Calculated properties

According to r²SCAN with HSE06 band edges, a Mg atom occupying a Hf lattice site in t-hafnium oxide (remark: such peaks were too low in GaN) has a luminescence peak if a centre of charge +2 captures an electron radiatively of 1.35 eV. At the r²SCAN with HSE06 band edges level, Ti in an interstitial position in β-gallium oxide (space group C2/m, monoclinic) (remark: a lower state may be missing; an unsure finite-size correction; such peaks were too low in GaN) shows a PL band maximum ħω_max for radiative capture of a VBM hole in charge state +3 of 1.69 eV. At the r²SCAN with HSE06 band edges level, interstitial W in wurtzite AlN (space group P63mc) (remark: a lower state may be missing; an unsure finite-size correction; such peaks were too low in GaN) shows a PL band maximum ħω_max for radiative capture of a VBM hole in charge state +1 of 2.35 eV. At the r²SCAN with HSE06 band edges level, Ta in an interstitial position in Dy<sub>2</sub>O<sub>3</sub> (dysprosium oxide) (space group Ia-3, cubic) (remark: a lower state may be missing; an unsure finite-size correction; such peaks were too low in GaN) shows a PL band maximum ħω_max for radiative capture of a VBM hole in charge state +4 of 1.62 eV. According to r²SCAN with HSE06 band edges, Au on Hf's site in HfZrO4 (space group P-1) (an ordered alloy) (remark: a charge may not be stable; such peaks were too low in GaN) has a PL band maximum ħω_max for radiative capture of a VBM hole in charge state -2 of 2.19 eV. At the r²SCAN with HSE06 band edges level, an Au atom occupying an Al lattice site in B3 aluminum arsenide (remark: such peaks were too low in GaN) shows a luminescence peak if a centre of charge 0 captures an electron radiatively of 0.97 eV. At the r²SCAN with HSE06 band edges level, interstitial Ag in alpha-quartz SiO2 (space group P3221) (remark: a lower state may be missing; such peaks were too low in GaN) shows a PL band maximum ħω_max for radiative capture of a VBM hole in charge state -1 of 4.81 eV. At the r²SCAN+rVV10 with HSE06 band edges level, N in an interstitial position in ordered InAs<sub>0.25</sub>P<sub>0.75</sub> (space group P-43m, cubic) (atomically ordered alloy) (remark: a lower state may be missing; such peaks were too low in GaN) shows a luminescence peak if a centre of charge +1 captures an electron radiatively of 0.53 eV. According to r²SCAN with HSE06 band edges, a Ta atom occupying an Al lattice site in ordered In<sub>0.125</sub>Al<sub>0.875</sub>N (space group Cm, monoclinic) (chemically ordered alloy, 4b site, 4 N neighbors, mean bond length 1.90 Å) (remark: such peaks were too low in GaN) has a PL band maximum ħω_max for radiative capture of a VBM hole in charge state +1 of 2.29 eV. According to r²SCAN+rVV10 with HSE06 band edges, a H atom occupying a Se lattice site in orthorhombic antimony selenide (space group Pnma, orthorhombic) (4c site, 3-fold coordinated by antimony, average site–Sb distance 2.87 Å) (remark: such peaks were too low in GaN; this method missed its lab check on levels) has a PL band maximum ħω_max for radiative capture of a VBM hole in charge state -1 of 0.39 eV. According to r²SCAN with HSE06 band edges, interstitial P in alpha-Al2O3 (space group R-3c) (remark: a lower state may be missing; not converged with the cell's size; an unsure finite-size correction; such peaks were too low in GaN) has a luminescence peak if a centre of charge +4 captures an electron radiatively of 3.18 eV. According to r²SCAN with HSE06 band edges, an Y atom occupying a Si lattice site in beta-silicon nitride (space group P6<sub>3</sub>/m, hexagonal) (remark: such peaks were too low in GaN; this method missed its lab check on levels) has a luminescence peak if a centre of charge 0 captures an electron radiatively of 2.87 eV. According to r²SCAN with HSE06 band edges, Ti on Hf's site in HfSiO4 (space group I41/amd) (remark: such peaks were too low in GaN; this method missed its lab check on levels) has a PL band maximum ħω_max for radiative capture of a VBM hole in charge state -1 of 3.32 eV. According to r²SCAN with HSE06 band edges, a Mo atom occupying an Al lattice site in magnesium aluminate spinel (remark: such peaks were too low in GaN) has a luminescence peak if a centre of charge +1 captures an electron radiatively of 2.80 eV. At the r²SCAN+rVV10 with HSE06 band edges level, Si in an interstitial position in monoclinic arsenic triselenide (remark: a lower state may be missing; such peaks were too low in GaN) shows a luminescence peak if a centre of charge +2 captures an electron radiatively of 0.80 eV. According to r²SCAN with HSE06 band edges, a H atom occupying a Ge lattice site in zincblende Ge<sub>0.5</sub>Si<sub>0.5</sub> (remark: such peaks were too low in GaN) has a luminescence peak if a centre of charge 0 captures an electron radiatively of 0.37 eV. According to r²SCAN+rVV10 with HSE06 band edges, a P atom occupying a W lattice site in 2H-tungsten disulfide (space group P6<sub>3</sub>/mmc, hexagonal) (remark: such peaks were too low in GaN; this method missed its lab check on levels) has a luminescence peak if a centre of charge 0 captures an electron radiatively of 1.16 eV. At the r²SCAN+rVV10 with HSE06 band edges level, a Na atom occupying a Mo lattice site in 2H-molybdenum diselenide (space group P6<sub>3</sub>/mmc, hexagonal) (remark: such peaks were too low in GaN) shows a PL band maximum ħω_max for radiative capture of a VBM hole in charge state -2 of 0.89 eV. According to r²SCAN with HSE06 band edges + a polaron self-interaction correction, Sr on Ti's site in rhombohedral BaTiO3 (space group R3m) (remark: such peaks were too low in GaN) has a luminescence peak if a centre of charge -1 captures an electron radiatively of 2.07 eV. According to r²SCAN with HSE06 band edges + a polaron self-interaction correction, a F atom occupying an O lattice site in ceria (CeO<sub>2</sub>) (remark: such peaks were too low in GaN; this method missed its lab check on levels) has a PL band maximum ħω_max for radiative capture of a VBM hole in charge state 0 of 2.67 eV. At the r²SCAN with HSE06 band edges level, a Ru atom occupying a Pb lattice site in tetragonal lead titanate (remark: such peaks were too low in GaN) shows a luminescence peak if a centre of charge +1 captures an electron radiatively of 0.78 eV. According to r²SCAN with HSE06 band edges, Ru on C's site in 3C-SiC (space group F-43m) (remark: such peaks were too low in GaN) has a luminescence peak if a centre of charge +2 captures an electron radiatively of 1.08 eV. According to r²SCAN with HSE06 band edges, a Sn atom occupying a Ca lattice site in CaF<sub>2</sub> (calcium fluoride) (space group Fm-3m, cubic) (remark: such peaks were too low in GaN) has a luminescence peak if a centre of charge +2 captures an electron radiatively of 2.77 eV. At the r²SCAN+rVV10 with HSE06 band edges level, Bi on W's site in 2H-WSe2 (space group P63/mmc) (remark: a lower state may be missing; such peaks were too low in GaN; this method missed its lab check on levels) shows a luminescence peak if a centre of charge 0 captures an electron radiatively of 0.93 eV.